Computed values

Re6IrPd (P-6m2), on the lattice of Mn6IrPd by DFT (r2SCAN) -> calculated band gap Eg 0.00 eV
AlBNP (P6̄m2), +1% biaxial strain in the (0001) plane by HSE06@PBE -> calculated band gap Eg 0.47 eV